Calculated properties

Within PET-OMat-S (machine-learned potential), Ti2FeCoSb2 in #160 is found to have a Hill shear modulus of 55.68 GPa, a Hill-averaged Young's modulus of 145.4 GPa, an elastic constant C11 of 195.7 GPa, an elastic constant C12 of 84.66 GPa, an elastic constant C13 of 94.41 GPa and an elastic constant C33 of 186.6 GPa.
PdAu5Cu4 in #65 was studied in SevenNet-0 (machine-learned potential), where its Hill shear modulus equals 24.02 GPa, its Hill-averaged Young's modulus equals 68.28 GPa, its highest Gamma-point phonon wavenumber of the calculated cell equals 181.5 cm-1, its Poisson's ratio from the Hill-averaged bulk and shear moduli equals 0.421, its longitudinal wave speed c_L in a polycrystal equals 3.485 km s⁻¹ and its aggregate shear-wave velocity V_S equals 1.285 km s⁻¹.
CdZn4Se4Te in #160 was studied in DFT (PBEsol), where its Hill shear modulus equals 22.85 GPa, its Hill-averaged Young's modulus equals 60.50 GPa, its elastic constant C11 equals 90.98 GPa, its elastic constant C12 equals 40.42 GPa, its elastic constant C13 equals 36.35 GPa and its elastic constant C33 equals 108.3 GPa.
Within SevenNet-0+D3(BJ) (machine-learned potential), Sr2Ag2ZrSe2S3 in C2/m is found to have a Hill shear modulus of 21.03 GPa, a Hill-averaged Young's modulus of 56.44 GPa, a highest Gamma-point phonon wavenumber of the calculated cell of 286.2 cm-1, a formation energy referenced to the C2/m phases of Sr2Ag2ZrS5 and Sr2Ag2ZrSe5 of -1.797 meV atom⁻¹, a Poisson's ratio from the Hill-averaged bulk and shear moduli of 0.342 and a longitudinal wave speed c_L in a polycrystal of 4.053 km s⁻¹.
Zn3Se2Te in #22 was studied in Stillinger-Weber (force field), where its Hill shear modulus equals 31.08 GPa, its Hill-averaged Young's modulus equals 81.78 GPa, its elastic constant C11 equals 132.2 GPa, its elastic constant C12 equals 45.38 GPa, its elastic constant C13 equals 54.65 GPa and its elastic constant C33 equals 97.07 GPa.
Within PET-MAD-S 1.6 (machine-learned potential), Y6AgAuZn4 in #139 is found to have a Hill shear modulus of 32.46 GPa, a Hill-averaged Young's modulus of 84.06 GPa, a highest Gamma-point phonon wavenumber of the calculated cell of 172.8 cm-1, a formation energy referenced to the P4/mmm phases of Y3AgZn2 and Y3AuZn2 of -3.782 meV atom⁻¹, a Poisson's ratio from the Hill-averaged bulk and shear moduli of 0.295 and a longitudinal wave speed c_L in a polycrystal of 4.099 km s⁻¹.
Ag2SnS2Te in Cmc21 was studied in SevenNet-0 (machine-learned potential), where its Hill shear modulus equals 8.72 GPa, its Hill-averaged Young's modulus equals 24.57 GPa, its Poisson's ratio from the Hill-averaged bulk and shear moduli equals 0.409, its longitudinal wave speed c_L in a polycrystal equals 3.308 km s⁻¹, its aggregate shear-wave velocity V_S equals 1.298 km s⁻¹ and its Θ_D (elastic) equals 144.0 K.
Within SevenNet-l3i5 (machine-learned potential), Sr6NiPt in P312 is found to have a Hill shear modulus of 6.81 GPa, a Hill-averaged Young's modulus of 17.75 GPa, a highest Gamma-point phonon wavenumber of the calculated cell of 149.4 cm-1, a formation energy referenced to the P6322 phases of Sr3Pt and Sr3Ni of -3.016 meV atom⁻¹, a Poisson's ratio from the Hill-averaged bulk and shear moduli of 0.304 and a longitudinal wave speed c_L in a polycrystal of 2.538 km s⁻¹.
Within DFT (PBEsol), KNaNb2S6 in #8 is found to have a Hill shear modulus of 17.12 GPa, a Hill-averaged Young's modulus of 44.18 GPa, a Poisson's ratio from the Hill-averaged bulk and shear moduli of 0.290, a longitudinal wave speed c_L in a polycrystal of 4.178 km s⁻¹, an aggregate shear-wave velocity V_S of 2.272 km s⁻¹ and a Θ_D (elastic) of 269.2 K.
Within rVV10, Ca2HFBrCl in #24 is found to have a Hill shear modulus of 19.99 GPa, a Hill-averaged Young's modulus of 49.79 GPa, a highest Gamma-point phonon wavenumber of the calculated cell of 989.4 cm-1, a formation energy referenced to the P-4m2 phases of Ca2HFBr2 and Ca2HFCl2 of 10.26 meV atom⁻¹ and a Poisson's ratio from the Hill-averaged bulk and shear moduli of 0.245.
Ta4Ni3PtSi4 in #215 was studied in PET-OMat-S (machine-learned potential), where its Hill shear modulus equals 57.88 GPa, its Hill-averaged Young's modulus equals 156.9 GPa, its highest Gamma-point phonon wavenumber of the calculated cell equals 351.1 cm-1, its formation energy referenced to the F-43m phases of TaPtSi and TaNiSi equals -5.804 meV atom⁻¹, its Poisson's ratio from the Hill-averaged bulk and shear moduli equals 0.356 and its longitudinal wave speed c_L in a polycrystal equals 4.942 km s⁻¹.
Within PET-OMAD-S (machine-learned potential), Ag2SiSSe2 in #36 is found to have a Hill shear modulus of 15.77 GPa, a Hill-averaged Young's modulus of 43.10 GPa, a highest Gamma-point phonon wavenumber of the calculated cell of 456.8 cm-1, a Poisson's ratio from the Hill-averaged bulk and shear moduli of 0.366, a longitudinal wave speed c_L in a polycrystal of 3.742 km s⁻¹ and an aggregate shear-wave velocity V_S of 1.718 km s⁻¹.
Within HSE06 hybrid DFT, MgCuAgI4 in I-4 is found to have a Hill shear modulus of 6.79 GPa, a Hill-averaged Young's modulus of 17.60 GPa, a formation energy referenced to the I-42m phases of MgCu2I4 and MgAg2I4 of 0.036 meV atom⁻¹, a Poisson's ratio from the Hill-averaged bulk and shear moduli of 0.296, a longitudinal wave speed c_L in a polycrystal of 2.260 km s⁻¹ and an aggregate shear-wave velocity V_S of 1.216 km s⁻¹.
Within MACE-MPA-0 (machine-learned potential), Rh8FeCo in Cmmm is found to have a Hill shear modulus of 129.1 GPa, a Hill-averaged Young's modulus of 329.8 GPa, a highest Gamma-point phonon wavenumber of the calculated cell of 224.5 cm-1, a formation energy referenced to the I4/mmm phases of Rh4Co and Rh4Fe of -6.795 meV atom⁻¹, a Poisson's ratio from the Hill-averaged bulk and shear moduli of 0.278 and a longitudinal wave speed c_L in a polycrystal of 6.088 km s⁻¹.
Within DFT (PBEsol), Cu2GeS2Te in #44 is found to have a Hill shear modulus of 31.56 GPa, a Hill-averaged Young's modulus of 83.02 GPa, a Poisson's ratio from the Hill-averaged bulk and shear moduli of 0.315, a longitudinal wave speed c_L in a polycrystal of 4.689 km s⁻¹, an aggregate shear-wave velocity V_S of 2.435 km s⁻¹ and a Θ_D (elastic) of 297.2 K.
RuRh2Pt in #139 was studied in PET-OMat-S (machine-learned potential), where its Hill shear modulus equals 146.8 GPa, its Hill-averaged Young's modulus equals 370.9 GPa, its elastic constant C11 equals 405.5 GPa, its elastic constant C12 equals 190.8 GPa, its elastic constant C13 equals 186.9 GPa and its elastic constant C33 equals 407.4 GPa.
Rb2LiDyBr6 in #123 was studied in PET-OMat-S (machine-learned potential), where its Hill shear modulus equals 7.88 GPa, its Hill-averaged Young's modulus equals 20.30 GPa, its elastic constant C11 equals 24.39 GPa, its elastic constant C12 equals 8.54 GPa, its elastic constant C13 equals 9.93 GPa and its elastic constant C33 equals 42.98 GPa.
CaFe2SiP in #107 was studied in PET-OMat-S (machine-learned potential), where its Hill shear modulus equals 80.29 GPa, its Hill-averaged Young's modulus equals 189.7 GPa, its elastic constant C11 equals 233.1 GPa, its elastic constant C12 equals 55.45 GPa, its elastic constant C13 equals 51.53 GPa and its elastic constant C33 equals 137.5 GPa.
CsKNa2SeTe in P4mm was studied in PET-OMat-S (machine-learned potential), where its Hill shear modulus equals 8.32 GPa, its Hill-averaged Young's modulus equals 21.15 GPa, its elastic constant C11 equals 31.76 GPa, its elastic constant C12 equals 6.45 GPa, its elastic constant C13 equals 11.35 GPa and its elastic constant C33 equals 18.66 GPa.
Within r2SCAN meta-GGA, BeZnSe2 in #26 is found to have a Hill shear modulus of 40.34 GPa, a Hill-averaged Young's modulus of 102.2 GPa, a Poisson's ratio from the Hill-averaged bulk and shear moduli of 0.266, a longitudinal wave speed c_L in a polycrystal of 5.098 km s⁻¹, an aggregate shear-wave velocity V_S of 2.878 km s⁻¹ and a Θ_D (elastic) of 352.3 K.
Within DFT (PBEsol), SrAg2SnS4 in #23 is found to have a Hill shear modulus of 15.04 GPa, a Hill-averaged Young's modulus of 40.55 GPa, a Poisson's ratio from the Hill-averaged bulk and shear moduli of 0.348, a longitudinal wave speed c_L in a polycrystal of 3.607 km s⁻¹, an aggregate shear-wave velocity V_S of 1.742 km s⁻¹ and a Θ_D (elastic) of 204.9 K.
Y2Co3Rh in #166 was studied in MACE-MPA-0 (machine-learned potential) (remark: not the ground state), where its Hill shear modulus equals 35.10 GPa, its Hill-averaged Young's modulus equals 95.26 GPa, its elastic constant C11 equals 162.1 GPa, its elastic constant C12 equals 94.43 GPa, its elastic constant C13 equals 83.17 GPa and its elastic constant C33 equals 155.8 GPa.
Ti3Ru2Fe in #123 was studied in SevenNet-0 (machine-learned potential), where its Hill shear modulus equals 39.73 GPa, its Hill-averaged Young's modulus equals 112.2 GPa, its elastic constant C11 equals 290.8 GPa, its elastic constant C12 equals 165.5 GPa, its elastic constant C13 equals 178.2 GPa and its elastic constant C33 equals 301.1 GPa.
Within PET-OMat-S (machine-learned potential), Pb3Si3C4Ge2 in #8 is found to have a Hill shear modulus of 28.14 GPa, a Hill-averaged Young's modulus of 74.98 GPa, a highest Gamma-point phonon wavenumber of the calculated cell of 851.2 cm-1, a Poisson's ratio from the Hill-averaged bulk and shear moduli of 0.332, a longitudinal wave speed c_L in a polycrystal of 4.037 km s⁻¹ and an aggregate shear-wave velocity V_S of 2.023 km s⁻¹.